Computed values

| formula | space group | case | functional | remark | result | expt. |
|---|---|---|---|---|---|---|
| rock salt hafnium nitride | Fm-3m | - | PET-MAD-S 1.6 (machine-learned potential) | - | formation energy per atom -1.91 eV/atom | formation enthalpy = -369.4 kJ/mol (NaCl type) |
| orthorhombic lanthanum yttrium oxide | Pnma | - | PET-MAD-S 1.6+D3(BJ) (machine-learned potential) | - | volume 15.1 A^3/atom | - |
| Y2CdS4 thiospinel | - | +1% biaxial strain parallel to (001), zero out-of-plane strain | r2SCAN meta-GGA | - | average nearest-neighbour interatomic distance 2.637 Å; shortest Cd–X distance (X in the first shell) 2.593 Å; longest Cd bond length in the first coordination shell 2.593 Å | - |
| hexagonal Ti3P2Te3 | P-62m | - | DFT (PBE) | doubtful | N(E) within ~0.2 eV of EF 0.521 states/eV per atom | - |
| cubic copper(I) selenide | Pn-3m | at p = 4.5 GPa | PBEsol+D3 | - | electron effective mass m* 0.22 m0 | - |
| cubic IrIn | Pm-3m | - | r2SCAN meta-GGA | - | calculated band gap 0.00 eV | - |
| monoclinic silver carbonate | C2/m | at p = 5 GPa | r2SCAN meta-GGA | - | lattice parameter a 9.105 Å; b lattice parameter 5.200 Å; c 6.462 Å; mass per unit volume 6.494 g/cc; average nearest-neighbour interatomic distance 1.674 Å; shortest O–X distance (X in the first shell) 1.290 Å | Ag2CO3 (P21/m) at ambient pressure: density = 6.08 g/cm³ (298 K) |
| FeScO3 | R32 | on the lattice of FeAlO3 | DFT (PBEsol) | - | average nearest-neighbour interatomic distance 1.906 Å; ⟨dNN⟩ (Sc site, 6-fold coordination) 2.049 Å | - |
| SnGeSi2O8 | P3 | - | DFT (PBEsol) | - | electron effective mass m* 0.57 m0 | - |
| rhombohedral InSbNi2O6 | R3 | +2% biaxial strain parallel to (0001), zero out-of-plane strain | DFT (PBEsol) | - | magnetic moment 0.00 Bohr magnetons per atom | - |
| hexagonal Mo2VWS8 | P-6m2 | - | r2SCAN+rVV10 | - | N(E) within ~0.4 eV of EF 0.102 states/eV per atom; spin polarisation near the Fermi level -38.86 %; maximum spin magnetic moment on a single atom 0.963 μB | - |
| RuNbO4 | Cmmm | - | DFT (PBE) | - | formation energy per atom -1.80 eV/atom | - |
| rhombohedral Pb3Ge2S5 | R-3m | - | DFT (PBEsol) | - | mass per unit volume 6.729 g/cc; average nearest-neighbour interatomic distance 2.800 Å; lattice parameter a 3.997 Å; c 49.60 Å; ⟨dNN⟩ (S site, 6-fold coordination) 2.843 Å | - |
| tetragonal Al3As2Sb | I-4m2 | - | PET-OMAD-S (machine-learned potential) | - | bulk modulus K 60 GPa | - |
| monoclinic In2GeHfO7 | Cm | +1.5% (001) biaxial strain | DFT (PBE) | - | calculated direct gap Eg,dir 2.122 eV | - |
| trigonal Ga3P2As | P3m1 | - | GFN1-xTB (tight binding) | - | bulk modulus K 65 GPa | - |